First-principles data

r²SCAN+rVV10 run on Cs2LiRuI6 in P-3m1, trigonal finished: bulk elastic modulus = 14 GPa